## the aqueous cleavage of the Ge-O bond of Ge(OH)F2-OSiH3 (a cluster model of SiGe's oxide) by HF2⁻, 3 further explicit waters, etchant at 1 mol/L, associative path
ωB97M-V/SMD//B3LYP-D4 results
remark: this method missed its lab check
electronic energy of the reactant complex relative to the separated reactants: -40.3 kJ/mol
electronic energy of the first transition state relative to the separated reactants (Ge-F forms and H transfer): -44.5 kJ/mol
electronic energy of the first intermediate relative to the separated reactants (adduct): -104.3 kJ/mol
electronic energy of the second transition state relative to the separated reactants (Ge-F forms and H transfer): -88.8 kJ/mol
electronic energy of the second intermediate relative to the separated reactants (adduct): -123.0 kJ/mol
electronic energy of the third transition state relative to the separated reactants (H transfer): -120.8 kJ/mol

## interstitial hydrogen in amorphous indium tungsten zinc oxide (In:W:Zn = 3:1:2), model 6 (155 atoms/cell)
r²SCAN results
remark: a learned potential made the glass; not checked against measurements
mean energy over all O sites, relative to the most stable form found (charge +1): 0.70 eV
standard deviation of the energy over all O sites (charge +1): 0.38 eV

## intermediate in the aqueous cleavage of the Si-O bond of Si(OH)3-OC(O)CH3 (a cluster model of deposited SiO2) by F⁻, 3 further explicit waters, etchant at 1 mol/L, associative path; at this point: adduct
ωB97M-V/SMD//B3LYP-D4 results
Si-O Wiberg bond order (bond to the leaving group): 0.39
intrinsic atomic orbital charge on the central Si: 1.91 e
intrinsic atomic orbital charge on the leaving O: -0.66 e
Si-F Wiberg bond order (new bond): 0.51

## wurtzite AlN (P63mc), Si on Al's site next to Ti on Al's site, charge +1, spin 1/2, about C1 symmetry, nucleus: Al with 4 N at 1.88 to 1.90 Å, 3.02 Å from the atom with the most spin
DD-PBE0 on HSE06 geometries results
net spin on the atom (in its Voronoi cell): 0.004 electrons

## iridium(111) carrying a quarter monolayer of oxygen in fcc hollows, (2×2), band of the Ru-C stretch of CH bonded to two C and Ru (one mode per cell) at the reacting site after the step RuCp2 → C10H9Ru* + H* (RuCp2 dissociates at a C-H bond of a ring), cell covering 1.0 square nanometres
GGA-PBEsol results
remark: not checked against measurements; the product may have lower forms
infrared intensity (per cell, field normal to the surface): 14 km/mol

## GaAs (F-43m) with Zr on 6.25% of the Ga sites (1.4×10²¹ cm⁻³), periodic array of neutral dopants, at the undoped r2SCAN lattice, no spin-orbit coupling
LAK on r²SCAN geometries results
remark: not checked against measurements
share of the conduction band edge on Zr: 0.2 %
spin splitting of the conduction band edge (minority minus majority): 0.011 eV

## a-In-Ga-O (cation ratio In:Ga = 1:2), O atom (bonded to 1 In and 2 Ga; 3.33 Å from the defect) at an O vacancy (charge 0; the missing O was bonded to 1 In and 3 Ga; nearest metals Ga at 1.6 Å, Ga at 1.7 Å, Ga at 2.3 Å, In at 2.7 Å and Ga at 3.2 Å)
r²SCAN results
remark: not checked against measurements; a learned potential made the glass; with the core hole its sign may differ
initial-state O 1s binding-energy shift (relative to its element's mean in the defect-free film): -0.17 eV
initial-state O 1s binding-energy shift (relative to the same atom without the defect): 0.03 eV

## a-In-Ga-O (cation ratio In:Ga = 1:5), Ga atom (bonded to 5 O; 3.82 Å from the defect) at an O vacancy (charge 0; the missing O was bonded to 3 Ga; nearest metals Ga at 1.5 Å, Ga at 1.7 Å, Ga at 1.9 Å, Ga at 3.6 Å and Ga at 3.6 Å)
HSE06 on r²SCAN geometries results
remark: such values missed their lab check; a learned potential made the glass
quadrupole coupling C_Q of ⁷¹Ga: -19.7 MHz